r2SCAN+U predicts that CoF6Ge (R-3) (at T = 600 K) has an ω at 50% κph accumulation (100 nm grains) of 69 cm^-1 and an ω at 90% κph accumulation (100 nm grains) of 216 cm^-1.

r2SCAN predicts that In2O5Sn (Pnma) (at T = 300 K) has an ω at 50% κph accumulation (100 nm grains) of 62 cm^-1 and an ω at 90% κph accumulation (100 nm grains) of 299 cm^-1.

r2SCAN gives GaGeNSr2 (P21/m) (at T = 600 K) an ω at 50% κph accumulation (100 nm grains) of 60 cm^-1 and an ω at 90% κph accumulation (100 nm grains) of 114 cm^-1.

r2SCAN+rVV10 predicts that MoSSe3W (P-6m2) (at T = 300 K) has an ω at 50% κph accumulation (100 nm grains) of 92 cm^-1 and an ω at 90% κph accumulation (100 nm grains) of 140 cm^-1.

r2SCAN+rVV10 predicts that BaSb2S4 (P21/c) (at 300 K) has an ω at 50% κph accumulation (100 nm grains) of 27 cm^-1 and an ω at 90% κph accumulation (100 nm grains) of 84 cm^-1.

r2SCAN gives AgF4Sr (I4/mcm) (at T = 300 K) an ω at 50% κph accumulation (100 nm grains) of 50 cm^-1 and an ω at 90% κph accumulation (100 nm grains) of 209 cm^-1.

r2SCAN predicts that CdMg4S5 (I-4m2) (at T = 300 K) has an ω at 50% κph accumulation (100 nm grains) of 106 cm^-1 and an ω at 90% κph accumulation (100 nm grains) of 189 cm^-1.

r2SCAN+rVV10 gives BaSrCa2Te4 (P2/m) (at 300 K) an ω at 50% κph accumulation (100 nm grains) of 54 cm^-1 and an ω at 90% κph accumulation (100 nm grains) of 96 cm^-1.